Simulation summary

Crystal & Space group & System & Theory & Result \\
\hline
intermetallic TaPt$_2$ & I4/mmm, tetragonal & Al$_{\mathrm{Pt}}$, 1 in 18 & r²SCAN & lattice constant a 3.394 Å; lattice constant c 8.417 Å; mean distance from the doped site to its 10 nearest neighbours 2.780 Å; change in volume per atom 0.026 % \\
K$_2$BaCd$_2$Te$_4$ (potassium barium cadmium telluride) & P$\bar{1}$, triclinic & Cu$_{\mathrm{Cd}}$, 1 in 6 & r²SCAN & lattice constant a 4.590 Å; lattice constant b 9.067 Å; lattice constant c 9.391 Å; change in volume per atom -1.856 % \\
Zn$_5$CdSSe$_5$ & Cm, monoclinic & - & HSE06 & lattice constant a 15.03 Å; lattice constant b 4.035 Å; lattice constant c 9.656 Å \\
L12 Pd$_3$Fe & - & Ru$_{\mathrm{Fe}}$, 1 in 8 & PBEsol & lattice constant a 3.833 Å; mean distance from the doped site to its 12 nearest neighbours 2.721 Å; change in volume per atom 0.544 % \\